Calculated properties

formula & space group & system & theory & remark & result \\
\hline
amorphous solid Ta54N36O10 & - & melt-quenched, atoms at rest & LDA + Kubo-Greenwood on PBEsol geometries & the same calculation in r2SCAN missed its lab check on glasses; the true value may be far higher, owing to localization; a learned potential made the glass & residual resistivity 280 μΩ cm \\
TiSi2 & Fddd & randomly placed Zr atoms on Ti sites, 6.2 per 100 lattice sites, or 19% of the Ti sites, atoms at rest, averaged over directions & LDA + Kubo-Greenwood on PBEsol geometries & the extrapolation to zero broadening is over 20% unsure; unreliable and perhaps mostly an artifact, as the method gives even the perfect crystal a sizable resistivity & residual resistivity 3.6 μΩ cm; residual resistivity per defect concentration 0.58 μΩ cm per % of sites \\
cubic wolfram & Im-3m, #229 & randomly distributed substitutional Mo on W sites, 6.0 per 100 lattice sites, atoms at rest, averaged over directions & PBEsol + Kubo-Greenwood & the extrapolation to zero broadening is over 20% unsure; may be somewhat high, as the method gives the perfect crystal a resistivity too; spin-orbit coupling, which is left out, would probably raise it & residual resistivity 0.47 μΩ cm; residual resistivity per defect concentration 0.078 μΩ cm per % of sites \\
orthorhombic dicobalt silicide & Pnma, #62 & Co lattice sites left vacant at random, 6.2 per 100 lattice sites, or 9% of the Co sites, begun with parallel moments, atoms at rest, averaged over directions, two spin channels in parallel & LDA + Kubo-Greenwood on PBEsol geometries & may be somewhat high, as the method gives the perfect crystal a resistivity too; spin mixing could raise it; unreliable and perhaps mostly an artifact, as the method gives even the perfect crystal a sizable resistivity; the host has few or slow carriers, so it may be off severalfold; any ferromagnetism of this host is weak, and may not be real & residual resistivity 134 μΩ cm; residual resistivity per defect concentration 21 μΩ cm per % of sites \\
cubic iridium & Fm-3m, #225 & randomly distributed substitutional Ge on Ir sites, 2.9 per 100 lattice sites, atoms at rest, averaged over directions & r²SCAN + Kubo-Greenwood on PBEsol geometries & - & residual resistivity 12.1 μΩ cm; residual resistivity per defect concentration 4.2 μΩ cm per % of sites \\
NiSi & Pnma & randomly placed Ru atoms on Ni sites, 3.1 per 100 lattice sites, or 6% of the Ni sites, atoms at rest, averaged over directions & r²SCAN + Kubo-Greenwood on PBEsol geometries & - & residual resistivity 30.7 μΩ cm; residual resistivity per defect concentration 9.8 μΩ cm per % of sites \\
amorphous Ti30W45N25 & - & melt-quenched, atoms at rest & LDA + Kubo-Greenwood on PBEsol geometries & the same calculation in r2SCAN missed its lab check on glasses; its elements have begun to separate, so it may depend on the cell's size; a learned potential made the glass & residual resistivity 169 μΩ cm \\
CoAl & Pm-3m & antisite disorder, long-range order parameter 0.91, where 1 is ordered and 0 random, begun with parallel moments, atoms at rest, averaged over directions, two spin channels in parallel & LDA + Kubo-Greenwood on PBEsol geometries & not checked against measurements; spin mixing could raise it; from only two cells; a cell was relaxed with other moments than it ended with & residual resistivity 126 μΩ cm \\
cubic copper & Fm-3m, #225 & randomly distributed substitutional Mn on Cu sites, 2.9 per 100 lattice sites, begun with parallel moments, atoms at rest, averaged over directions, two spin channels in parallel & LDA + Kubo-Greenwood on PBEsol geometries & over 15% unsure, as the sampled cells differ; spin mixing could raise it severalfold; functionals differ widely on it; from only two cells & residual resistivity 3.0 μΩ cm; residual resistivity per defect concentration 1.0 μΩ cm per % of sites \\
cubic aluminium & Fm-3m, #225 & randomly distributed substitutional Ir on Al sites, 2.9 per 100 lattice sites, atoms at rest, averaged over directions & LDA + Kubo-Greenwood on PBEsol geometries & - & residual resistivity 11.2 μΩ cm; residual resistivity per defect concentration 3.9 μΩ cm per % of sites \\
Ru & P63/mmc & randomly placed As atoms on Ru sites, 12.0 per 100 lattice sites, atoms at rest, averaged over directions & LDA + Kubo-Greenwood on PBEsol geometries & - & residual resistivity 80.2 μΩ cm; residual resistivity per defect concentration 6.7 μΩ cm per % of sites \\
orthorhombic yttrium monosilicide & Cmcm, #63 & Si lattice sites left vacant at random, 6.2 per 100 lattice sites, or 12% of the Si sites, begun with parallel moments, atoms at rest, averaged over directions, two spin channels in parallel & PBEsol + Kubo-Greenwood & spin mixing could raise it; relaxed without spin & residual resistivity 137 μΩ cm; residual resistivity per defect concentration 22 μΩ cm per % of sites \\
cubic rhodium aluminide & Pm-3m, #221 & randomly distributed substitutional Mg on Al sites, 11.8 per 100 lattice sites, or 24% of the Al sites, atoms at rest, averaged over directions & PBEsol + Kubo-Greenwood & over 15% unsure, as the sampled cells differ; the extrapolation to zero broadening is over 20% unsure & residual resistivity 5.9 μΩ cm; residual resistivity per defect concentration 0.50 μΩ cm per % of sites \\